DFT results

PET-OMat-S (machine-learned potential) gives Si7C in R3 an enthalpy of mixing ΔH_mix with respect to pure Ia-3 silicon and Ia-3 carbon of 46.38 meV per atom.